Calculated properties

Ga(C4H5NO4)(H2O)3⁺ (aq) (octahedral, singlet, ligand bound by 1 amine N and 2 carboxyl O; ligand, in any protonation state: iminodiacetate) was studied in B3LYP-D4/C-PCM with 12 explicit outer waters, where its ⟨r(Ga–O_carboxyl)⟩ equals 1.984 Å, its mean gallium–amine nitrogen bond length equals 2.087 Å, its average Ga–Ow bond distance equals 1.999 Å, its no. of H-bonds donated to outer H₂O equals 7 and its no. of H-bonds accepted from outer H₂O equals 3. Ga(C2O4)(H2O)4⁺ (aq) (octahedral, singlet, ligand bound by 2 carboxyl O; ligand, in any protonation state: oxalate) was studied in B3LYP-D4/C-PCM with 12 explicit outer waters, where its ⟨r(Ga–O_carboxyl)⟩ equals 1.996 Å, its average Ga–Ow bond distance equals 1.991 Å, its no. of H-bonds donated to outer H₂O equals 8 and its no. of H-bonds accepted from outer H₂O equals 3.